r²SCAN+D4 gives NH$_{4}$P in P2$_{1}$/c, monoclinic a computed bandgap of 3.58 eV. DFT (r2SCAN) predicts that Fe$_{2}$NaCsO$_{4}$ in Pc, monoclinic has a crystal density of 4.13 g cm⁻³, a formation energy with respect to competing phases of 52 meV/atom and a cohesive energy per atom of 4.54 eV per atom. DFT (r2SCAN) gives Ac3SiBi2 in C2/m a crystal density of 8.30 g cm⁻³, a formation energy with respect to competing phases of 64 meV/atom, a cohesive energy per atom of 4.32 eV per atom and a density of states at the Fermi level of 0.17 per eV per atom. hybrid DFT (HSE06) gives KMg(CO3)F in P-6c2 a computed smallest direct gap of 7.16 eV, a crystal density of 2.57 g cm⁻³ and a formation energy with respect to competing phases of -7 meV/atom. DFT (r2SCAN) predicts that HfO$_{2}$ (hafnium dioxide) in P6$_{3}$/mmc, hexagonal has a crystal density of 4.36 g cm⁻³, a formation energy with respect to competing phases of 257 meV/atom and a cohesive energy per atom of 7.56 eV per atom. In the lab, HfO2 (monoclinic, P21/c) shows a cohesive energy of 7.6959 eV per atom (0 K). In the lab, HfO2 (phase not stated) shows a density of 10.108 g/cm³ (X-ray diffraction). an optimally tuned hybrid (PBE-based, with a spin-orbit correction) predicts that PbSr$_{4}$O$_{5}$ in P2$_{1}$/m, monoclinic has a computed difference between the minimum direct gap and the fundamental gap with the optimally tuned hybrid functional of 0.10 eV. DFT (r2SCAN) gives OsZr$_{6}$As$_{2}$ in P$\bar{6}$2m, hexagonal a crystal density of 8.18 g cm⁻³, a formation energy with respect to competing phases of 56 meV/atom, a cohesive energy per atom of 6.14 eV per atom and a density of states at the Fermi level of 1.15 per eV per atom. DFT (r2SCAN) predicts that MgF$_{2}$ (magnesium fluoride) in Fd$\bar{3}$m, cubic has a ΔH$_{f}$ of -3.60 eV per atom. When MgF2 (sellaite, P42/mnm) is measured, the formation enthalpy is -1102 kJ/mol (298 K). r²SCAN+rVV10 gives Bi$_{2}$Ag$_{3}$K$_{3}$ in R$\bar{3}$m, rhombohedral an atomic volume of 31.0 Å³ per atom. r²SCAN+rVV10 predicts that Hg$_{4}$O$_{2}$BrF in P$\bar{1}$, triclinic has a crystal density of 9.86 g cm⁻³, a formation energy with respect to competing phases of 33 meV/atom and a cohesive energy per atom of 2.04 eV per atom. DFT (r2SCAN) gives ReOCl$_{3}$ (rhenium oxytrichloride) in C2/m, monoclinic an atomic volume of 23.1 Å³ per atom. r²SCAN+U gives Co2O(AsO4) in C2/c an atomic volume of 11.6 Å³ per atom. DFT-PBE predicts that Gd4Ir7Si6 in Im-3m has an atomic volume of 17.0 Å³ per atom. DFT-PBE gives CuRh$_{2}$Mg in Fm$\bar{3}$m, cubic a magnetization M of 0.00 Bohr magnetons per atom. DFT (r2SCAN) gives W$_{2}$Hf$_{7}$C$_{8}$ in P$\bar{3}$m1, trigonal (ISPIN = 1) a crystal density of 13.46 g cm⁻³, a cohesive energy per atom of 8.01 eV per atom and a density of states at the Fermi level of 0.17 per eV per atom. DFT (r2SCAN) gives Co$_{3}$LaB$_{2}$ in Cmcm, orthorhombic a ΔH$_{f}$ of -0.28 eV per atom. DFT (r2SCAN) predicts that TiMnRh2 in P4/mmm has a crystal density of 8.86 g cm⁻³, a formation energy with respect to competing phases of 7 meV/atom, a cohesive energy per atom of 5.45 eV per atom and a density of states at the Fermi level of 0.21 per eV per atom. DFT (r2SCAN) predicts that CdSeO3 in P213 has a magnetization M of 0.00 Bohr magnetons per atom. r²SCAN+U predicts that V$_{2}$Ta$_{2}$Sr$_{3}$O$_{12}$ in P4/mmm, tetragonal has a ΔH$_{f}$ of -3.14 eV per atom. DFT (r2SCAN) predicts that AlPtLa in P4/nmm, tetragonal has a crystal density of 9.02 g cm⁻³, a cohesive energy per atom of 5.49 eV per atom and a density of states at the Fermi level of 0.593 per eV per atom. DFT-PBEsol predicts that TiThI$_{6}$ in R3, rhombohedral has a frontier d-band width W of 0.31 eV, a dominant hopping parameter t for the frontier d bands of 0.036 eV and a spread of the on-site energies of the frontier d orbitals of 0.02 eV. r²SCAN+rVV10 predicts that HfTl$_{2}$S$_{3}$ in P2$_{1}$/m, monoclinic has a crystal density of 7.54 g cm⁻³, a formation energy with respect to competing phases of -13 meV/atom and a cohesive energy per atom of 4.61 eV per atom. DFT (r2SCAN) gives CdNa$_{2}$F$_{4}$ in I$\bar{4}$2d, tetragonal an atomic volume of 11.9 Å³ per atom. r²SCAN+rVV10 predicts that CuFrCl$_{3}$ in C2/c, monoclinic has a ΔH$_{f}$ of -1.45 eV per atom.